Simulation summary

compound & case & functional & remark & lower bound on the base-10 logarithm of the uptake rate on Ru(0001) relative to SiOCH at 250 °C & lower bound on the base-10 logarithm of the uptake rate on Ru(0001) relative to SiOCH at 350 °C & upper limit of the log10 uptake-rate ratio Ru(0001)/SiOCH at 250 °C & upper limit of the log10 uptake-rate ratio Ru(0001)/SiOCH at 350 °C \\
\hline
clean Ru(0001) vs. SiOCH modelled as methylated a-SiO2 with 2.8 Si-CH3/nm² and 1.4 OH/nm² & initial uptake of tricarbonyl(trimethylenemethane)ruthenium after the inhibitor trimethylamine (100 Pa; a full layer wherever it stays), 10 Pa precursor partial pressure & transition-state theory on r2SCAN+rVV10 (no better than guessing on published processes) & this method missed its lab check on sticking probabilities; first steps on ideal surfaces, not a film's selectivity; one patch of a glass that a learned potential made; the limits are for a further step that takes 1 s or no time; the slab may have a lower form; this approach missed its lab check on selectivity; uptake on Ru(0001) is rough; uptake on SiOCH may be too low & -0.1 & -0.2 & 1.3 & 3.1 \\